DFT results

Compound; Space group; Theory; Result
LaAsO; Cmcm; r²SCAN, with independent particles; "film k at 193 nm 1.84; film refractive index at 193 nm 1.90; thickness giving an optical density (OD) of 3 at a wavelength of 193 nm 58 nm"
Ca₄In₂O; I4₁/amd; r²SCAN, with independent particles; "film k at 193 nm 1.50; film refractive index at 193 nm 1.02; thickness giving an optical density (OD) of 3 at a wavelength of 193 nm 75 nm"
Sb₂O₂BrF; P-1; r²SCAN+rVV10 with the gap of HSE06, with independent particles; "film k at 193 nm 1.26; film refractive index at 193 nm 2.07"
La7Y2BiP6S2; R-3; r²SCAN, with independent particles; "film k at 193 nm 2.01; film refractive index at 193 nm 1.94; thickness giving an optical density (OD) of 3 at a wavelength of 193 nm 53 nm"
DyMgNi4H6; F-43m; r²SCAN, with independent particles; "film k at 193 nm 1.36; film refractive index at 193 nm 1.77"
TaW₂B₃; Cmcm; r²SCAN+D4, with independent particles; "film k at 193 nm 2.33; film refractive index at 193 nm 2.30"
rutile niobium(IV) oxide; -; r²SCAN, with independent particles; "film k at 193 nm 1.58; film refractive index at 193 nm 1.55; thickness giving an optical density (OD) of 3 at a wavelength of 193 nm 69 nm"
K₂PdPt₃S₆; R-3m; r²SCAN with the gap of HSE06, with independent particles; "film k at 193 nm 1.10; film refractive index at 193 nm 2.02"
NaAgSnS₃; Cc; r²SCAN with the gap of HSE06, with independent particles; "film k at 193 nm 1.16; film refractive index at 193 nm 2.29"
ThPt15In2Sn2; P2/m; r²SCAN, with independent particles; "film k at 193 nm 2.07; film refractive index at 193 nm 2.02; thickness giving an optical density (OD) of 3 at a wavelength of 193 nm 51 nm"
gadolinium zirconate; Fd-3m; r²SCAN with the gap of HSE06, with independent particles; "film k at 193 nm 0.40; film refractive index at 193 nm 2.84"
Pd₇Au₂O₁₀; P-1; r²SCAN, with independent particles; "film k at 193 nm 1.63; film refractive index at 193 nm 1.93"
ScHfPt₆; Fm-3m; r²SCAN, with independent particles; "film k at 193 nm 2.07; film refractive index at 193 nm 1.37"
SrMg₂Ga₂N₄; P4/m; r²SCAN with the gap of HSE06, with independent particles; "film k at 193 nm 1.15; film refractive index at 193 nm 2.33"
Mn₃Ni₅; Cmmm; r²SCAN, with independent particles; "film k at 193 nm 1.88; film refractive index at 193 nm 0.98"
GaAl₃S₆; P1; r²SCAN with the gap of HSE06, with independent particles; "film k at 193 nm 1.19; film refractive index at 193 nm 2.97"
Mg₂Hg₂Te₃I₂; P-3m1; r²SCAN+rVV10, with independent particles; "film k at 193 nm 1.92; film refractive index at 193 nm 1.92"
W₂IrAl₂; I4/mmm; r²SCAN, with independent particles; "film k at 193 nm 2.65; film refractive index at 193 nm 2.31; thickness giving an optical density (OD) of 3 at a wavelength of 193 nm 39 nm"
GeSeS; C2; r²SCAN with the gap of HSE06, with independent particles; "film k at 193 nm 1.25; film refractive index at 193 nm 1.98"
Ba₂OSe; Pmmn; r²SCAN+rVV10 with the gap of HSE06, with independent particles; "film k at 193 nm 1.27; film refractive index at 193 nm 2.21"
K₄Dy₃BiS₈; R-3m; r²SCAN with the gap of HSE06, with independent particles; "film k at 193 nm 1.25; film refractive index at 193 nm 1.85"
B2 cobalt monoaluminide; -; r²SCAN, with independent particles; "film k at 193 nm 2.01; film refractive index at 193 nm 2.47; thickness giving an optical density (OD) of 3 at a wavelength of 193 nm 51 nm"
Ba16Ga8TaNb7O48; I4mm; r²SCAN with the gap of HSE06, with independent particles; "film k at 193 nm 1.15; film refractive index at 193 nm 2.34"
ReI3; R-3m; r²SCAN with the gap of HSE06, with independent particles; "film k at 193 nm 1.23; film refractive index at 193 nm 1.82"